Simulation summary

Crystal & Space group & Case & Theory & Remark & Result \\
\hline
IrIn$_{6}$ & P4/mmm & silver dopant on an iridium site, on 1 of 4 sublattice sites & GGA-PBEsol & - & density of states N(E) averaged over approximately E$_{F}$ ± 0.4 eV 0.469 states/eV per atom \\
V$_{2}$AlC MAX phase & - & oxygen dopant on a carbon site, on 1 of 8 sublattice sites & DFT-LDA & - & density of states N(E) averaged over approximately E$_{F}$ ± 0.4 eV 0.587 states/eV per atom \\
NaFeH$_{3}$ & P6$_{3}$/mmc & - & r²SCAN & doubtful: the cell's symmetry or starting geometry may have kept it from a lower structure & density of states N(E) averaged over approximately E$_{F}$ ± 0.4 eV 0.329 states/eV per atom; spin polarization P close to the Fermi level -61.57 %; max. atomic spin moment m$_{s}$ 1.960 Bohr magnetons \\
Ti$_{2}$Co & Fd-3m & zirconium dopant on a titanium site (6-fold site), on 1 of 16 sublattice sites & GGA-PBEsol & - & density of states N(E) averaged over approximately E$_{F}$ ± 0.4 eV 1.145 states/eV per atom \\
Cr$_{3}$Ir & Pm-3n & niobium dopant on a chromium site, on 1 of 24 sublattice sites & r²SCAN+rVV10 & - & density of states N(E) averaged over approximately E$_{F}$ ± 0.4 eV 1.286 states/eV per atom \\
IrB$_{3}$ & P6$_{3}$/mmc & neutral missing iridium atom, 32-atom simulation cell & r²SCAN+D3(BJ)+SOC & - & density of states N(E) averaged over approximately E$_{F}$ ± 0.4 eV 0.290 states/eV per atom \\
NbSnS$_{3}$Se & Pm & - & r²SCAN-L & - & density of states N(E) averaged over approximately E$_{F}$ ± 0.4 eV 0.372 states/eV per atom \\
YAg$_{5}$Al$_{7}$ & C2 & neutral missing aluminum atom (next to 4 Ag and 6 Al), 26-atom simulation cell & HSE & - & density of states N(E) averaged over approximately E$_{F}$ ± 0.4 eV 0.233 states/eV per atom \\
YTiPt & P-62m & - & GGA-PBEsol & - & density of states N(E) averaged over approximately E$_{F}$ ± 0.4 eV 1.071 states/eV per atom \\
ordered LuSe$_{0.75}$S$_{0.25}$ & Pm-3m & - & GGA-PBEsol & - & density of states N(E) averaged over approximately E$_{F}$ ± 0.4 eV 0.458 states/eV per atom \\
A15 V$_{3}$Pd & - & tin dopant on a vanadium site, on 1 of 24 sublattice sites & r²SCAN & - & density of states N(E) averaged over approximately E$_{F}$ ± 0.4 eV 1.160 states/eV per atom \\
AgCu$_{2}$O$_{4}$ & P-1 & cadmium dopant on a copper site (site 1 of 2), doped with 25% cadmium & r²SCAN & - & density of states N(E) averaged over approximately E$_{F}$ ± 0.4 eV 0.324 states/eV per atom \\
WPt$_{6}$Ni & P4/mmm & neutral missing platinum atom (next to 8 Pt and 4 W), 32-atom simulation cell & vdW-DF & - & density of states N(E) averaged over approximately E$_{F}$ ± 0.4 eV 1.084 states/eV per atom; spin polarization P close to the Fermi level -9.29 %; max. atomic spin moment m$_{s}$ 0.263 Bohr magnetons \\
monoclinic WP$_{2}$ & - & vanadium dopant on a tungsten site, on 1 of 12 sublattice sites & GGA-PBEsol & - & density of states N(E) averaged over approximately E$_{F}$ ± 0.4 eV 0.326 states/eV per atom \\
Mg2Cu3Zn & P63/mmc & Li substituting for Zn, 1 in 6 & GGA-PBEsol & - & density of states N(E) averaged over approximately E$_{F}$ ± 0.4 eV 0.348 states/eV per atom \\
Y2PdSe & R-3m & Cl substituting for Se, 1 in 7 & MS1 & - & density of states N(E) averaged over approximately E$_{F}$ ± 0.4 eV 0.596 states/eV per atom \\
Fe$_{2}$O$_{3}$ & R-3c & beryllium dopant on an iron site, doped with 25% beryllium & TM & - & density of states N(E) averaged over approximately E$_{F}$ ± 0.4 eV 0.368 states/eV per atom; spin polarization P close to the Fermi level -95.34 %; total spin magnetic moment of the cell 4 Bohr magnetons; max. atomic spin moment m$_{s}$ 1.297 Bohr magnetons \\
AlB$_{6}$P$_{5}$As$_{2}$ & Cm & neutral missing arsenic atom (next to 1 B), 42-atom simulation cell & GGA-PBEsol & doubtful: the average over energy may be far from the value at the Fermi level itself, and can even change the other way & density of states N(E) averaged over approximately E$_{F}$ ± 0.4 eV 0.084 states/eV per atom \\
Ca$_{3}$CoIn$_{3}$Sn$_{2}$ & P-62m & - & r²SCAN & - & density of states N(E) averaged over approximately E$_{F}$ ± 0.4 eV 0.452 states/eV per atom \\
ScFe4Ga & F-43m & - & r²SCAN & - & density of states N(E) averaged over approximately E$_{F}$ ± 0.4 eV 0.773 states/eV per atom; spin polarization P close to the Fermi level -35.64 %; max. atomic spin moment m$_{s}$ 2.552 Bohr magnetons \\
WAs$_{2}$ & C2/m & - & DFT-LDA & - & density of states N(E) averaged over approximately E$_{F}$ ± 0.4 eV 0.413 states/eV per atom \\
Ru$_{3}$CoAl$_{4}$ & P4/mmm & gallium dopant on a cobalt site, on 1 of 4 sublattice sites & HSE & - & density of states N(E) averaged over approximately E$_{F}$ ± 0.4 eV 0.363 states/eV per atom \\
SrMgPdZn & R3m & neutral Pd-on-Mg antisite, 32-atom cell & BEEF-vdW & - & density of states N(E) averaged over approximately E$_{F}$ ± 0.4 eV 0.466 states/eV per atom \\
PtCu$_{3}$ & Pm-3m & - & GGA-PBEsol & - & density of states N(E) averaged over approximately E$_{F}$ ± 0.4 eV 0.458 states/eV per atom \\